Simulation summary

Crystal, System, Functional, Remark, ΔE‡ (from the adsorbed state) [eV], Apparent activation energy (TS relative to the separated reactants) [eV], Reverse barrier [eV], "Energetic span δE, max(E_j − E_i) with state j after state i [eV]"
hydroxylated α-cristobalite SiO₂(101) with 4.9 single silanols per nm², "reaction O-SiH2(NHtBu)* + O3 → O-SiH(NHtBu)(OOOH)* (oxidant's insertion; following O-H* + SiH2(NHtBu)2 → O-SiH2(NHtBu)* + tBuNH2; the grafted Si is bonded to one O of the surface), 1.63 nm² surface cell", RPBE//r2SCAN+rVV10, not checked against measurements; one determinant describes ozone poorly, 0.00, 0.13, 3.00, 0.13